First-principles data

* ZrTa2 (P63/mmc): r2SCAN number of electrons in occupied 4d states per Zr atom 3.0, mean energy of the filled zirconium 4d states measured from the Fermi level -1.11 eV, number of electrons in occupied 5d states per Ta atom 4.1, mean energy of the filled tantalum 5d states measured from the Fermi level -1.49 eV
* MoPa$_{2}$Si$_{2}$ (No. 127): r2SCAN number of electrons in occupied 3p states per Si atom 2.5, mean energy of the filled silicon 3p states measured from the Fermi level -3.01 eV
* Bi$_{4}$PtPd$_{2}$ (No. 12): r²SCAN+rVV10 number of electrons in occupied 4d states per Pd atom 9.3, mean energy of the filled palladium 4d states measured from the Fermi level -3.31 eV, number of electrons in occupied 5d states per Pt atom 9.0, mean energy of the filled platinum 5d states measured from the Fermi level -3.61 eV, number of electrons in occupied 6s states per Bi atom 1.8, mean energy of the filled bismuth 6s states measured from the Fermi level -11.09 eV
* Al$_{4}$Ag$_{2}$Sc$_{3}$ (No. 12): r2SCAN number of electrons in occupied 3d states per Sc atom 1.9, mean energy of the filled scandium 3d states measured from the Fermi level -1.72 eV, number of electrons in occupied 4d states per Ag atom 9.7, mean energy of the filled silver 4d states measured from the Fermi level -5.57 eV, number of electrons in occupied 3p states per Al atom 2.6, mean energy of the filled aluminum 3p states measured from the Fermi level -2.78 eV
* Au2InBi2 (P63/mmc): r²SCAN+rVV10 number of electrons in occupied 6s states per Bi atom 1.9, mean energy of the filled bismuth 6s states measured from the Fermi level -10.95 eV, number of electrons in occupied 6p states per Bi atom 3.1, mean energy of the filled bismuth 6p states measured from the Fermi level -3.32 eV
* Ag$_{5}$Pt$_{2}$La$_{4}$ (No. 10): r2SCAN number of electrons in occupied 4d states per Ag atom 9.8, mean energy of the filled silver 4d states measured from the Fermi level -5.03 eV
* PuAg$_{2}$SrCl$_{8}$ (No. 2): r²SCAN+U number of electrons in occupied 4d states per Ag atom 9.9, DOS-weighted average of E − E$_{VBM}$ over occupied Ag 4d states -1.74 eV, number of electrons in occupied 6d states per Pu atom 2.1, number of electrons in occupied 5f states per Pu atom 4.9, DOS-weighted average of E − E$_{VBM}$ over occupied Pu 5f states -2.47 eV, number of electrons in occupied 3p states per Cl atom 5.5
* Y2In3Ge3 (Pmmm): r2SCAN number of electrons in occupied 4s states per Ge atom 1.5, mean energy of the filled germanium 4s states measured from the Fermi level -8.09 eV, number of electrons in occupied 4p states per Ge atom 2.6, mean energy of the filled germanium 4p states measured from the Fermi level -2.97 eV
* GaCuPtNi (No. 47): r2SCAN number of electrons in occupied 3d states per Ni atom 8.9, mean energy of the filled nickel 3d states measured from the Fermi level -1.48 eV, number of electrons in occupied 5d states per Pt atom 9.0, mean energy of the filled platinum 5d states measured from the Fermi level -3.81 eV, number of electrons in occupied 3d states per Cu atom 9.7, mean energy of the filled copper 3d states measured from the Fermi level -2.98 eV
* TiZr$_{3}$Se$_{8}$ (No. 166): r²SCAN+rVV10 number of electrons in occupied 4d states per Zr atom 2.7, number of electrons in occupied 3d states per Ti atom 2.6, DOS-weighted average of E − E$_{VBM}$ over occupied Ti 3d states -2.81 eV, number of electrons in occupied 4p states per Se atom 4.5, DOS-weighted average of E − E$_{VBM}$ over occupied Se 4p states -2.62 eV
* TiSbP$_{3}$O$_{12}$ (No. 161): r2SCAN number of electrons in occupied 3p states per P atom 1.0, DOS-weighted average of E − E$_{VBM}$ over occupied P 3p states -5.35 eV, number of electrons in occupied 2p states per O atom 5.0, DOS-weighted average of E − E$_{VBM}$ over occupied O 2p states -3.03 eV
* Ni$_{2}$YSbO$_{6}$ (No. 146): r²SCAN+U number of electrons in occupied 5p states per Sb atom 1.1, DOS-weighted average of E − E$_{VBM}$ over occupied Sb 5p states -4.86 eV, number of electrons in occupied 2p states per O atom 5.1, DOS-weighted average of E − E$_{VBM}$ over occupied O 2p states -2.73 eV
* PtBaCl$_{4}$ (No. 119): r²SCAN+rVV10 number of electrons in occupied 5p states per Ba atom 6.0, DOS-weighted average of E − E$_{VBM}$ over occupied Ba 5p states -11.62 eV, number of electrons in occupied 5d states per Pt atom 8.6, DOS-weighted average of E − E$_{VBM}$ over occupied Pt 5d states -1.55 eV, number of electrons in occupied 3p states per Cl atom 5.5, DOS-weighted average of E − E$_{VBM}$ over occupied Cl 3p states -2.76 eV
* KLaZrO4 (P-421m): r2SCAN number of electrons in occupied 3p states per K atom 6.0, DOS-weighted average of E − E$_{VBM}$ over occupied K 3p states -11.71 eV, number of electrons in occupied 5d states per La atom 1.2, DOS-weighted average of E − E$_{VBM}$ over occupied La 5d states -1.83 eV, number of electrons in occupied 4f states per La atom 0.2, DOS-weighted average of E − E$_{VBM}$ over occupied La 4f states -0.99 eV
* ZrHf$_{2}$Sc$_{3}$N$_{6}$ (No. 12): r2SCAN number of electrons in occupied 3d states per Sc atom 1.5, mean energy of the filled scandium 3d states measured from the Fermi level -4.09 eV, number of electrons in occupied 5d states per Hf atom 2.2, mean energy of the filled hafnium 5d states measured from the Fermi level -4.82 eV, number of electrons in occupied 4d states per Zr atom 2.4, mean energy of the filled zirconium 4d states measured from the Fermi level -4.44 eV
* SnAgPd (No. 129): r2SCAN number of electrons in occupied 5p states per Sn atom 2.7, mean energy of the filled tin 5p states measured from the Fermi level -3.60 eV
* NpAc$_{2}$Tl$_{2}$S$_{6}$ (No. 12): r²SCAN+rVV10 number of electrons in occupied 6d states per Np atom 2.3, number of electrons in occupied 5f states per Np atom 3.9, DOS-weighted average of E − E$_{VBM}$ over occupied Np 5f states -0.65 eV, number of electrons in occupied 3p states per S atom 4.6, DOS-weighted average of E − E$_{VBM}$ over occupied S 3p states -1.85 eV
* Zn$_{2}$Pt$_{2}$NiCoTi$_{2}$ (No. 115): r2SCAN number of electrons in occupied 5d states per Pt atom 9.0, mean energy of the filled platinum 5d states measured from the Fermi level -4.30 eV, number of electrons in occupied 3d states per Zn atom 10, mean energy of the filled zinc 3d states measured from the Fermi level -7.43 eV
* AgRhBa$_{2}$ (No. 160): r²SCAN+rVV10 number of electrons in occupied 5p states per Ba atom 6.0, mean energy of the filled barium 5p states measured from the Fermi level -13.96 eV, number of electrons in occupied 4d states per Rh atom 8.9, mean energy of the filled rhodium 4d states measured from the Fermi level -1.32 eV, number of electrons in occupied 4d states per Ag atom 9.8, mean energy of the filled silver 4d states measured from the Fermi level -4.90 eV
* YZr2As3 (Immm): r2SCAN number of electrons in occupied 4d states per Y atom 2.2, number of electrons in occupied 4d states per Zr atom 3.0, mean energy of the filled zirconium 4d states measured from the Fermi level -3.23 eV, number of electrons in occupied 4s states per As atom 1.5, mean energy of the filled arsenic 4s states measured from the Fermi level -11.68 eV, number of electrons in occupied 4p states per As atom 3.9
* Mo$_{3}$V$_{4}$Ti (No. 123): r2SCAN number of electrons in occupied 3d states per Ti atom 2.9, mean energy of the filled titanium 3d states measured from the Fermi level -1.47 eV, number of electrons in occupied 3d states per V atom 3.9, mean energy of the filled vanadium 3d states measured from the Fermi level -1.51 eV, number of electrons in occupied 4d states per Mo atom 5.4, mean energy of the filled molybdenum 4d states measured from the Fermi level -2.11 eV
* Pd$_{2}$NiHf (No. 123): r2SCAN number of electrons in occupied 5d states per Hf atom 2.9, mean energy of the filled hafnium 5d states measured from the Fermi level -4.13 eV, number of electrons in occupied 3d states per Ni atom 8.9, mean energy of the filled nickel 3d states measured from the Fermi level -2.38 eV, number of electrons in occupied 4d states per Pd atom 9.2, mean energy of the filled palladium 4d states measured from the Fermi level -4.55 eV
* Pt$_{3}$Pd$_{12}$Mg (No. 123): r2SCAN number of electrons in occupied 4d states per Pd atom 9.3, mean energy of the filled palladium 4d states measured from the Fermi level -2.63 eV, number of electrons in occupied 5d states per Pt atom 9.0, mean energy of the filled platinum 5d states measured from the Fermi level -2.94 eV
* Li4CrPaO6 (C2): r²SCAN+U number of electrons in occupied 2p states per O atom 4.9, DOS-weighted average of E − E$_{VBM}$ over occupied O 2p states -2.80 eV